| Compound | Symmetry | Case | Functional | Remark | Result |
|---|---|---|---|---|---|
| nickel disilicide | Fm$\bar{3}$m | Be impurity, chemical-potential range limited by precipitation of the pure elements or by vacancies forming spontaneously, without other compounds as competing phases | optB86b-vdW on r2SCAN geometries | not checked against measurements | equilibrium activation energy of diffusion as an interstitial, from its most stable site (Ni-rich) 4.18 eV; equilibrium activation energy of diffusion as an interstitial, from its most stable site (Si-rich) 3.69 eV |
| InAl$_3$P$_4$ | P$\bar{4}$3m | Gd-for-Al substitution, atomically ordered alloy | DD-RSH-CAM | - | only stable charge 0.00 e |
| Si vacancy near the Al$_2$O$_3$/4H-SiC(0001) interface | - | SiC side of interface 2 between C-face 4H-SiC(000$\bar{1}$) and Al$_2$O$_3$, depth 4.0 Å, site with bonds to 4 C | hybrid DFT (HSE06) | one site in one model; shallow levels aren't counted; the defect moves or rebonds away from this site; includes a wider rearrangement of the stack; involves a charge that breaks a bond of the interface's own | stable charge with the Fermi level at the VBM of 4H-SiC 2 e; stable charge with the Fermi level at the CBM of 4H-SiC -3 e |
| Al$_8$SbAs$_7$ | F$\bar{4}$3m | H-for-As substitution, ordered alloy, 24g, Al×4 at 2.47 Å on average | G0W0@r2SCAN + r2SCAN relaxation energies | a charge may not be stable; not converged with the cell's size; not checked against measurements | transition level above valence band (0/-1) 1.79 eV |
| zirconium diboride | P6/mmm | vacancy-mediated migration of Ag, Zr-substitutional, in a pair with V_Zr, rich limits at Δμ$_i$ = 0 or zero vacancy formation energy, whichever is reached first, without other compounds | optB86b-vdW on r2SCAN geometries | the same calculation in r2SCAN missed its lab check; may not be converged with the cell's size; diffusion in real samples may be far faster | activation energy of diffusion with equilibrium vacancies (Zr-rich) 10.01 eV; activation energy of diffusion with equilibrium vacancies (B-rich) 6.86 eV |
| O$_3$ adsorbed on fluorinated MgO(111) with 13.1 bridging F per nm² | - | undissociated, 1.09 molecules/nm² | rev-vdW-DF2//r2SCAN+rVV10 | not checked against measurements | adsorption energy (negative if bound) -0.12 eV |
| bare Ag(111) | - | ordered monolayer of the sulfonic acid C18H38O3S (R-SO3H → RSO3* + ½ H2, R = octadecyl), 4.63 molecules per nm², 1 per cell | rev-vdW-DF2 | not checked against measurements | reaction energy per molecule (from the uncoated surface and the gas, negative if favourable) -2.25 eV; reaction energy per area (from the uncoated surface and the gas, negative if favourable) -10.4 eV/nm²; work function of the uncoated surface 4.77 eV |
| ZnF$_2$(110) facet | - | ligand transfer F* + BBr3 → Br* + BFBr2, which hands Br to a top Zn atom (originally bonded to 5 F), periodic surface cell, 1.65 nm² in area | r2SCAN+rVV10 | not checked against measurements; the product has a lower form | reaction energy (from the most strongly bound state found to the separated products) 1.52 eV |